Computed values

We ran r2SCAN on Ba2 Mo1 O5 (space group Pna2<sub>1</sub>) and found that its refractive indices for light polarised (along a) is 2.029, its refractive indices for light polarised (along b) is 2.078 and its refractive indices for light polarised (along c) is 2.103. We ran r2SCAN and r2SCAN+rVV10 on Li2SnSe3 (space group Cc) and found that its refractive indices for light polarised (at θ = 66° from z and φ = 0° from x) is 2.226, its refractive indices for light polarised (along b) is 2.279 and its refractive indices for light polarised (at θ = 24° from z and φ = 180° from x) is 2.337. When Ag2 Cu1 P1 S4 (space group I-4) is calculated with r2SCAN, the refractive indices for light polarised (across c) is 2.721 and the refractive indices for light polarised (along c) is 2.687. When lead diformate (space group P2<sub>1</sub>2<sub>1</sub>2<sub>1</sub>) is calculated with r2SCAN, the refractive indices for light polarised (along a) is 1.869, the refractive indices for light polarised (along b) is 1.805 and the refractive indices for light polarised (along c) is 1.836.